Calculated properties

Calculations on AuIn2 (Fm-3m) (at 4 GPa) with DFT (PBE) yield an incompressibility of 77 GPa.
Calculations on tetragonal HfZrC2 (P4/mmm) with DFT (r2SCAN) yield an incompressibility of 238 GPa.